First-principles data

With PBE, we obtain for Si substituting for Ga in AuGa (Pnma) (25% Si) (remark: doubtful: the k-mesh, or the interpolation on it, may be too coarse) a density of states within about 0.4 eV of the Fermi energy of 0.302 states/eV per atom.
Calculations on a neutral W-on-Mo antisite (W_Mo) in TaWMoP3 (Amm2, no. 38) (calculated in a cell of 30 atoms) with PBEsol yield a density of states within about 0.4 eV of the Fermi energy of 0.409 states/eV per atom.
Calculations on Sc substituting for vanadium (Sc_V) (next to 3 Se and 3 Te) in V2S2SeTe (P3m1, no. 156) (Sc doping level: 25%) with PBE yield a density of states within about 0.4 eV of the Fermi energy of 0.542 states/eV per atom, a spin polarization ratio near the Fermi energy of -23.65 %, a total spin moment per cell of 2.4 μ_B and a largest atomic spin magnetic moment of 0.860 μ_B.
With PBE, we obtain for Si6Ge5Sn (P3m1, no. 156) a density of states within about 0.4 eV of the Fermi energy of 0.076 states/eV per atom.
With r²SCAN, we obtain for Ta2Nb3WC6 (C2/m, no. 12) a density of states within about 0.4 eV of the Fermi energy of 0.349 states/eV per atom.
With PBE, we obtain for TaVN2 (Cm) (remark: doubtful) a density of states within about 0.4 eV of the Fermi energy of 0.247 states/eV per atom.
With PBEsol, we obtain for Ni3Al4 (C2/m) a density of states within about 0.4 eV of the Fermi energy of 0.268 states/eV per atom.
With PBEsol, we obtain for Nb substituting for W (Nb_W) in HfWO4 (P-1, no. 2) (Nb doping level: 16.7%) a density of states within about 0.4 eV of the Fermi energy of 0.465 states/eV per atom.
Calculations on a neutral Li-on-Ag antisite (Li_Ag) in Li3Ag (Fm-3m, no. 225) (calculated in a cell of 32 atoms) with WC yield a density of states within about 0.4 eV of the Fermi energy of 0.370 states/eV per atom.
With SCAN, we obtain for O substituting for C (next to 5 Hf and 1 Nb) in Hf4NbC5 (I4/mmm) (20% O) a density of states within about 0.4 eV of the Fermi energy of 0.225 states/eV per atom.
Calculations on SnW2MoS8 (P3m1) with PBE+D3(BJ) yield a density of states within about 0.4 eV of the Fermi energy of 0.079 states/eV per atom.
Calculations on ZrTa4C5 (R-3m) with revTPSS yield a density of states within about 0.4 eV of the Fermi energy of 0.274 states/eV per atom.